First-principles data

Compound; Symmetry; System; Theory; Remark; Total spin moment m_s of the cell [Bohr magnetons]; Maximum local spin moment [Bohr magnetons]
ilmenite-type ZnGeO3; R-3; Cr substituting for Ge, 25% Cr; DFT-PBE; -; 2; 2.023
tetragonal K2TaNbO6; P4/mmm; chlorine on the oxygen site (Cl(O)) (next to 2 Ta), 8.33% Cl; LAK; doubtful; 0.250; 0.072
monoclinic Li4Co3OF8; Cm; manganese on the cobalt site (Mn(Co)) (site 2 of 3), 1 in 9; r2SCAN+rVV10; -; 27; 3.299
trigonal TiSiC2; P3m1; arsenic on the carbon site (As(C)) (site 4 of 6), 1 in 18; DFT-PBE; doubtful: the moment doesn't fit the electron count, so bands are partly filled on this k-mesh; 0.871; 0.135